r2SCAN predicts that Nb6RuPt in Pm-3 has a Fermi-level density of states of 0.57 per eV per atom.
r2SCAN gives ZrFe5P3 in Pnma a Fermi-level density of states of 0.41 per eV per atom.